First-principles data

Formula & Symmetry & System & Method & Remark & Result \\
\hline
VSn₃O₈ & Immm, #71 & - & DFT-LDA & doubtful: it includes the strain energy of another functional's geometry & formation enthalpy -2.14 eV per atom \\
Cd₂HgSTe₂ & P3m1, #156 & Bi substitutional on Te (next to 1 Cd and 3 Hg), substituted fraction x = 1/8 & r²SCAN & - & lattice parameter a 4.458 Å; unit-cell edge length c 11.12 Å; mean distance between the dopant and its 4 nearest neighbours 2.826 Å; change in average atomic volume -0.137 % \\
Al4P2AsSb & Cm & (010) surface, 10.1 Å film & PBE+D4 & - & conduction band minimum below the vacuum level 4.61 eV \\
Ge₃SSeTe & Cm, #8 & - & GGA-PBE & - & volume 24.8 Å3/atom \\
Cs₂HF(112̄0) surface & R3̄m, #166 & 6.5 Å thick & GGA-PBEsol & - & IP 3.16 eV \\
Mg2OsH6 & Fm-3m & (111) surface, 3.8 Å film & SCAN & - & IP 5.43 eV \\
orthorhombic ZnGeN₂(100) surface & - & 5.4 Å thick & PET-MAD-S 1.6+D3(BJ) (machine-learned potential) & - & surface energy σ 1.87 J/m2 \\
CdZnSn₂O₆ & R3, #146 & - & GGA-PBEsol & - & CBM effective mass 0.18 m_e \\